Calculated properties

We ran PW91 on Pd3In5Al [P3m1] and found that its density of states N(E) averaged over approximately E_F ± 0.2 eV is 0.362 states/eV per atom.